Calculated properties

TiSn3O8 in Immm, #71, self-localized electron; DFT-r2SCAN; self-trapping energy EST 0.31 eV; level depth from the CBM (E_CBM − E) 1.04 eV; strain energy of the distorted lattice 0.73 eV; activation energy for hopping 0.23 eV
CuPt-ordered GaAlAs2 in R3m, Mn on Ga's site; r2SCAN with HSE06 band edges (remark: further charges may be stable); (0/-) defect level above the top of the valence band 0.36 eV; (0/-) defect level below the bottom of the conduction band 1.36 eV